- LaCd(100)/HfH2(101) interface: r2SCAN+rVV10 ideal work of separation 1.76 J/m^2, shortest interatomic distance across the interface 2.44 angstrom, ΔΦ (LaCd relative to HfH2) -1.04 eV
- Fm-3m PbTe(111) on Pnnm InS(010): r2SCAN+rVV10 ideal work of separation 0.46 J/m^2, shortest interatomic distance across the interface 2.82 angstrom, interface dipole potential -1.83 eV
- P63/mmc WSe2(0001) on Fdd2 Au2O3(100): r2SCAN+rVV10 ideal work of separation 0.47 J/m^2, shortest interatomic distance across the interface 2.97 angstrom, interface dipole potential -1.08 eV
- La2SiO5(100) (X1 oxyorthosilicate type) covered by Cd(0001): r2SCAN+rVV10 (remark: this method failed a lab check: a work of adhesion's change between two substrates) ideal work of separation 0.74 J/m^2, effective work of adhesion min(W_sep, 2γ_metal) 0.74 J/m^2, contact angle 53 °
- MgSiAs2(100)/K2PdCl6(111) interface: r2SCAN+rVV10 ideal work of separation 1.12 J/m^2, shortest interatomic distance across the interface 2.10 angstrom, interface dipole potential -1.05 eV
- GaAs(110)/MgAl2O4(110) interface: r2SCAN+rVV10 ideal work of separation 1.13 J/m^2, shortest interatomic distance across the interface 1.94 angstrom, interface dipole potential 1.25 eV
- YGa2(10-11)/Y3Ge4(001) interface: r2SCAN+rVV10 ideal work of separation 2.46 J/m^2, shortest interatomic distance across the interface 2.48 angstrom, ΔΦ (YGa2 relative to Y3Ge4) 1.19 eV
- BaBiO3(20-1)/NiBr2(0001) interface: r2SCAN+rVV10 ideal work of separation 0.24 J/m^2, shortest interatomic distance across the interface 3.49 angstrom, interface dipole potential -1.17 eV
- RuAl(110)/Nd2O3(0001) interface: r2SCAN+rVV10 (remark: this method failed a lab check: work of separation) ideal work of separation 1.38 J/m^2
- V(100)/Sr4As2O(001) interface: r2SCAN+rVV10 (remark: this method failed a lab check: work of separation) ideal work of separation 1.23 J/m^2
- Pbcn CaB2O4(001) on F-43m ZnTe(110): r2SCAN+rVV10 ideal work of separation 0.34 J/m^2, shortest interatomic distance across the interface 2.01 angstrom, interface dipole potential -1.18 eV
- P63/mmc Hf(0001) on Pm-3m Ti3AlN(111): r2SCAN+rVV10 ideal work of separation 4.09 J/m^2, shortest interatomic distance across the interface 2.10 angstrom, ΔΦ (Hf relative to Ti3AlN) -0.41 eV